Calculated properties

At the DFT (r2SCAN) level, tetragonal AuAgIr2Y4C2 (space group I4/mmm, #139) shows a D(E) averaged from about 0.2 eV below to about 0.2 eV above EF of 0.275 states/eV per atom.
At the hybrid DFT (HSE06) level, trigonal ordered Cd0.75Zn0.25S0.75Te0.25 (space group P3m1, #156) (-1.5% (0001) biaxial strain) shows a theoretical smallest direct gap of 0.540 eV.
At the rVV10 level, triclinic ordered Sn0.25Ge0.75O (space group P1, #1) (+1.5% (001) biaxial strain) (remark: without LO-TO splitting) shows a maximum zone-center phonon frequency (no LO-TO splitting) of 530 cm^-1.
According to N12-SX, monoclinic CdAuI3 (space group C2/m, #12) has a theoretical band gap of 1.8 eV.
According to DFT (r2SCAN), rhombohedral B2NSb (space group R3m, #160) (remark: without LO-TO splitting) has a maximum zone-center phonon frequency (no LO-TO splitting) of 1124 cm^-1.
According to AM05, trigonal ordered Mg0.5Cd0.5S0.5Se0.5 (space group P3m1, #156) (at a pressure of 3 GPa) has a volume per atom of 25 Å3/atom.
At the AM05 level, Cd3PFI2 (space group Pm) (remark: doubtful) shows a harmonic average of the effective mass of holes over crystal directions of 0.321 m0.
According to r2SCAN+rVV10, rhombohedral Ga4HgP4Te (space group R3m, #160) (-1.2% (0001) biaxial strain) has a volume per atom of 22 Å3/atom.
At the r2SCAN-L level, tetragonal ZnNi2Sc3 (space group P4/mmm, #123) shows a volume per atom of 17 Å3/atom.
At the DFT-PBEsol level, Nd2BiO2 (space group I4/mmm) shows a DOS spin polarization near EF of 93.60 % and a highest spin magnetic moment among all atomic sites of 2.912 μB.
At the DFT (r2SCAN) level, orthorhombic HfTeH2 (space group Pmn21, #31) shows a mass density of 9.238 g/cc, an average nearest-neighbour interatomic distance of 2.190 Å, a lattice parameter along the a axis of 3.606 Å, a lattice parameter b of 5.436 Å, a lattice parameter c of 5.651 Å and a mean bond length between the Te site and its 14 nearest neighbours of 3.082 Å.
According to DFT (r2SCAN), trigonal SnCd5S5Te (space group P3m1, #156) has an elastic stiffness c33 of 130.9 GPa, an elastic stiffness c44 of 4.64 GPa, a νH of 0.415, a polycrystalline longitudinal sound velocity of 3.830 km/s, a transverse wave speed cT in a polycrystalline solid of 1.461 km/s and a θD^el of 174.8 K.